Q: What does HISS give for a (0001)-oriented WCuAl surface [P3_112, No. 151] (10.6 Å film) (remark: doubtful: it includes the strain energy of another functional's geometry)?
A: The surface formation energy is 1.9 J/m².

Task: estimate the SCAN+rVV10 result for a (11-20)-oriented BaGaAl surface [P-6m2, No. 187] (4.4 Å film) (remark: doubtful: the gap is so narrow that the bands may be crossed or inverted).
Answer: calculated smallest direct gap 0.049 eV

Q: What does r2SCAN meta-GGA give for BaMnRhAsP [C222_1, No. 20] (remark: doubtful: it includes the strain energy of another functional's geometry)?
A: The formation energy is -0.8 eV/atom.

Q: What does mBEEF give for a (11-20)-oriented film of SrAu2AgAl2 (about 9 Å thick, with Cd for the outermost Ag)?
A: The calculated E_g is 0.0 eV.

Q: What does DFT (PBEsol) give for a Vac_Ti^× center in Ta3TiV2C6 [P3m1, No. 156] (48-atom cell, from the pure elements)?
A: The formation energy is 6.8 eV.

Q: What does HSE06 hybrid DFT give for a neutral O vacancy (next to 3 Cd, 1 Mg and 2 Zn) in MgCd2ZnO4 [C2/m] (32-atom cell)?
A: The calculated maximum gap around the Fermi energy is 1.667 eV and the calculated gap between the highest occupied and lowest unoccupied levels is 1.667 eV.

Task: estimate the DFT (PBEsol) result for Y3Sc2 [R-3m, No. 166].
Answer: average volume per atom 28 Å3/atom

Task: estimate the PET-OMat-S (machine-learned potential) result for Hf3Fe2In [P4/mmm, No. 123].
Answer: Voigt–Reuss–Hill shear modulus 50.98 GPa, Young's modulus (Voigt–Reuss–Hill average) 133.4 GPa, elastic constant C11 241.6 GPa, elastic constant C12 55.55 GPa, elastic constant C13 75.83 GPa and elastic constant C33 160.9 GPa

Task: estimate the HISS result for Y3Pt2Ni [P4/mmm, No. 123].
Answer: elastic constant C33 184.7 GPa, elastic constant C44 35.80 GPa and isotropic Poisson ratio (VRH) 0.318

Q: What does HSEsol give for a (001)-oriented ordered Sc0.5Al0.5N surface [P4/nmm, No. 129] (8.4 Å film)?
A: The EA is 1.8 eV.

Task: estimate the MACE-MPA-0 (machine-learned potential) result for Ni2AuIn2 [P4/mbm, No. 127].
Answer: formation energy -0.1 eV/atom

Task: estimate the rev-vdW-DF2 result for a (001)-oriented Ta3GeSi5 surface [C2, No. 5] (6.6 Å film).
Answer: work function 4.6 eV

Task: estimate the DFT (PBEsol) result for an In_Ca^× center in Ca2Au3InAl4 [P-4m2, No. 115] (30-atom cell).
Answer: density of states N(E) averaged over approximately E_F ± 0.4 eV 0.414 states/eV per atom

Task: estimate the r2SCAN+D3(BJ) result for a Sb_Te center in a sheet of TaWS3Te (1 in 6).
Answer: density of states N(E) averaged over approximately E_F ± 0.4 eV 0.446 states/eV per atom

Q: What does vdW-DF2 give for a S_i^× center in MnS2 [Pm, No. 6] (24-atom cell)?
A: The density of states N(E) averaged over approximately E_F ± 0.4 eV is 0.313 states/eV per atom, the net μ_spin per cell is 0.009 μB and the largest atomic spin magnetic moment is 2.557 μB.

Q: What does DFT-LDA give for a (010)-oriented Au3InAl surface [P2_1/m, No. 11] (6.4 Å film)?
A: The calculated E_g is 0.0 eV.